fluorite-type CoSi₂, +2% biaxial strain in the (001) plane, other dimensions held
functional: GGA-PBEsol
density of states within about 0.2 eV of the Fermi energy: 0.360 states/eV per atom
average band velocity magnitude at EF: 7.220 10⁵ m/s
total energy per atom referenced to zero strain: 12.60 meV per atom
mean in-plane stress (negative in compression): 7.627 GPa